Simulation summary

crystal, system, theory, remark, net growth per cycle (GPC) of Ru at 200 °C [atoms/nm²]
"three-reactant thermal ALD of ruthenium on the Ru(0001) facet, with a RuF5 dose, then a CH3CH2I dose, then a H2 dose", "doses: 10 Pa for 2 s then 100 Pa for 10 s then 100 Pa for 10 s, with 5 s purges", a mean-field microkinetic model on optB88-vdW//rev-vdW-DF2 (worse than guessing on published processes), "this model missed its lab check; self-limited growth; not yet steady; the outcome rests on a by-product's vapour pressure, which is very unsure", 1.1